Task: estimate the DFT (r2SCAN) result for a P-on-C substitution (site 1 of 3) in Si<sub>4</sub>C<sub>3</sub>Ge in #31 (1/12 substitution).
Answer: density of states within about 0.4 eV of the Fermi level 0.131 states/eV per atom

Task: estimate the hybrid DFT (HSE06) result for a (010)-oriented surface of Ga<sub>4</sub>N<sub>3</sub>As in #8 (5.0 Å thick).
Answer: electron affinity 3.97 eV

Q: What does hybrid DFT (HSE06) give for a vanadium-on-W substitution (site 2 of 2) in TaNbW<sub>2</sub>Se<sub>8</sub> in #156 (1/8 substitution) (remark: doubtful: the cells may differ in a second way, such as a distortion that only some of them made, so their differences needn't come from the stated change)?
A: The density of states within about 0.4 eV of the Fermi level is 0.352 states/eV per atom.

Q: What does DFT (PBEsol) give for Y<sub>2</sub>Ga<sub>2</sub>Se in #166?
A: The density of states within about 0.2 eV of the Fermi level is 0.247 states/eV per atom, the shear modulus (Hill average) is 55.20 GPa, the Young's modulus (Hill average) is 134.7 GPa, the elastic constant C11 is 178.9 GPa, the elastic constant C12 is 44.04 GPa and the elastic constant C13 is 48.08 GPa.

Task: estimate the vdW-DF3-opt2 result for a (10-10)-oriented surface of MgZn<sub>2</sub>F<sub>6</sub> in #162 (8.8 Å thick).
Answer: ionization potential 8.18 eV

Task: estimate the r2SCAN-L result for A15 Ta<sub>3</sub>Sn.
Answer: density of states within about 0.4 eV of the Fermi level 1.011 states/eV per atom

Task: estimate the hybrid DFT (HSE06) result for a (10-10)-oriented surface of Hf<sub>3</sub>IrAu<sub>2</sub>Al<sub>3</sub> in #189 (5.8 Å thick).
Answer: density of states within about 0.2 eV of the Fermi level 0.512 states/eV per atom

Task: estimate the SCAN result for W substituting for Zr in Zr3O in R-3c (16.7% W).
Answer: density of states within about 0.4 eV of the Fermi level 0.649 states/eV per atom

Q: What does DFT (PBEsol) give for a (100)-oriented surface of CuSn<sub>4</sub> in #125 (9.4 Å thick)?
A: The surface energy is 0.68 J/m2.

Task: estimate the DFT (r2SCAN) result for a Sn-on-Nb substitution in La<sub>3</sub>NbO<sub>7</sub> in #20 (1/4 substitution).
Answer: substitution energy 6.23 eV

Q: What does optB88-vdW give for a Bi-on-Te substitution (site 2 of 3) in Zr<sub>2</sub>Ti<sub>2</sub>Se<sub>5</sub>Te<sub>3</sub> in #1 (1/9 substitution) (remark: doubtful: it includes the strain energy of another functional's geometry)?
A: The substitution energy is 1.52 eV.

Q: What does optB88-vdW give for a neutral Au vacancy (site 3 of 5) in Ca<sub>4</sub>Au<sub>5</sub>Si<sub>3</sub> in #8 (36-site supercell, all Δμ = 0 relative to the elemental phases) (remark: doubtful: it includes the strain energy of another functional's geometry)?
A: The formation energy is 1.50 eV.

Task: estimate the vdW-DF2 result for Al<sub>8</sub>P<sub>5</sub>Bi<sub>2</sub>As in #6 (remark: doubtful: it includes the strain energy of another functional's geometry).
Answer: energy of mixing from Al8P5As3 and Al8P5Bi3 in the Pm structure 14.66 meV/atom

Q: What does DFT (r2SCAN) give for a (11-20)-oriented surface of ScHfN in #156 (8.0 Å thick)?
A: The mean distance to the nearest neighbour is 2.117 Å, the distance between the film's outermost nuclei is 6.524 Å and the shortest distance between two atoms is 2.005 Å.

Task: estimate the DFT (r2SCAN) result for a (101)-oriented surface of Sr<sub>2</sub>Pd in #140 (10.1 Å thick).
Answer: mean distance to the nearest neighbour 3.014 Å, distance between the film's outermost nuclei 8.592 Å and shortest distance between two atoms 2.872 Å

Q: What does vdW-DF3-opt2 give for a Pt-on-Pd substitution in ScPd<sub>2</sub>Zn<sub>3</sub> in #191 (doped with 16.7% platinum)?
A: The density of states within about 0.4 eV of the Fermi level is 0.551 states/eV per atom.

Q: What does DFT (PBEsol) give for a (10-10)-oriented surface of Sc<sub>3</sub>Pt<sub>4</sub>In in #166 (6.6 Å thick)?
A: The density of states within about 0.2 eV of the Fermi level is 0.573 states/eV per atom.

Q: What does rSCAN give for Ba<sub>3</sub>As<sub>2</sub>S<sub>8</sub> in #164?
A: The electron effective mass is 0.41 m_e.

Task: estimate the DFT (PBEsol) result for PtNiZn3 in C2/c.
Answer: elastic Debye temperature 311.7 K

Q: What does HISS give for the (001) surface of YZn2Ge2 in Cmcm (4.0 Å film) (remark: doubtful)?
A: The work function is 4.47 eV.

Q: What does B3LYP give for Cl substituting for O (next to 2 Hf and 1 Ti) in HfTiO4 in P-421m (1 in 16)?
A: The computed gap between filled and empty levels is 0.000 eV, the net spin moment of the cell is 1 μB and the largest spin moment on one atom is 0.400 μB.

Task: estimate the PET-OMat-S (machine-learned potential) result for a Li-on-Zn substitution in Zr<sub>5</sub>ZnSb<sub>3</sub> in #193 (1/4 substitution).
Answer: substitution energy 0.95 eV

Q: What does PET-OMAD-S (machine-learned potential) give for a neutral Pd-on-Te antisite in Pd2AuTe6 in P-31m (27-atom cell, from the pure elements)?
A: The formation energy is 0.32 eV.

Task: estimate the DFT (PBEsol) result for Lu substituting for Mo in scheelite-type CaMoO4 in I41/a (25% Lu).
Answer: net spin moment of the cell 3 μB and largest spin moment on one atom 0.488 μB